{"compound": "α-AlF3(01-12), six-coordinated site", "system": "ligand transfer F* + SiBr4 → Br* + SiFBr3, which hands Br to a top Al atom (originally bonded to 6 F), 1.92 nm² slab cell", "method": "rev-vdW-DF2//r2SCAN+rVV10", "remark": "r2SCAN+rVV10 missed its lab check on barriers; a more strongly bound state lies off this path; the saddle may be that of another motion", "Ea,overall (largest rise from any state to a later one, incl. desorption) [eV]": 0.45}